Simulation summary

Compound & Symmetry & System & Functional & Remark & Quadrupole coupling constant CQ(²⁷Al) [MHz] & N↑ − N↓ in the atom's Voronoi cell [electrons] \\
\hline
wurtzite AlN & P63mc & Be on Al's site next to Hf on Al's site, charge -1, spin 1/2, about C1 symmetry, nucleus: Al with 4 N at 1.87 to 1.92 Å, 2.97 Å from the atom with the most spin & DD-PBE0 on HSE06 geometries & - & 2.78 & 0.095 \\
alpha-Al2O3 & - & germanium-oxygen pair (Ge_Al–O_i), charge 0, spin 1/2, about C1 symmetry, nucleus: Al with 7 O at 1.87 to 2.12 Å, 2.01 Å from the atom with the most spin & PBEsol on HSE06 geometries & this charge is never the stable one & -2.07 & -0.004 \\